Computed values

compound	symmetry	case	functional	heat of formation [eV/atom]
CsVS₂	Immm, #71	spin polarisation off	r2SCAN+rVV10	-1.3
Au₄In₃Sn₃	P-6m2, #187	-	DFT (r2SCAN)	-0.2